| Formula | Space group | System | Theory | Result |
|---|---|---|---|---|
| orthorhombic NaNiBi | Pnma | - | r2SCAN | E_form -0.1 eV/atom |
| ScZr2TlB5 | R-3m | - | r2SCAN | calculated Eg 0.0 eV |
| orthorhombic Cs2MgBr4 | Pnma | - | r2SCAN+rVV10 | calculated Eg (direct) 4.89 eV |
| Ba2TcO5 | Pnma | - | r2SCAN | magnetic moment 0.0 μB/atom |
| monoclinic Th3SbN3 | C2/m | - | G0W0 with spin-orbit coupling | calculated Eg 1.3 eV |
| cubic La3YSe6 | Ia-3 | - | r2SCAN | theoretical density 4.96 g/cm³; energy relative to competing phases 45 meV/atom; crystal binding energy relative to isolated atoms 5.38 eV/atom |
| tetragonal Li2PbGeS4 | I-42m | - | r2SCAN | rigidity modulus 20 GPa; E 51 GPa |
| triclinic Y3BiO7 (012) | P-1 | - | r2SCAN | γ_surf 0.9 J/m^2 |
| GeSi | P21 | - | r2SCAN | mean atomic volume 21 A^3/atom |
| orthorhombic BSCl | Pnma | - | optB86b-vdW | magnetic moment 0.0 μB/atom |
| orthorhombic Ag2CdSnTe2Se2 | Fmm2 | H_i | r2SCAN+rVV10, against HSE06's band edges | formation energy of interstitial H⁺ with the Fermi level at the valence band maximum 1.16 eV |
| ScIr5As | P4/mmm | (001) surface | r2SCAN | γ_surf 1.3 J/m^2 |
| TaNiAl | Imma | - | r2SCAN | transport spin polarisation Pt (negative for minority spin) 3 %; lowest plasma frequency ωp along any direction 3.06 eV; ωp (maximum over directions) 3.32 eV; ρλ 16.2 10⁻¹⁶ Ω m²; minimum ρλ over the transport axes 14.8 10⁻¹⁶ Ω m²; worst-axis ρλ product 18.7 10⁻¹⁶ Ω m² |
| tetragonal LiCuCdGeS4 | I-4 | - | HSEsol | E_form -0.8 eV/atom |
| orthorhombic Ti2GaGeC (100) | Pnma | - | r2SCAN | γ_surf 1.5 J/m^2 |
| monoclinic Gd8MnGa7O24 | P21/c | - | r2SCAN | theoretical density 8.05 g/cm³; energy relative to competing phases 28 meV/atom; crystal binding energy relative to isolated atoms 6.02 eV/atom |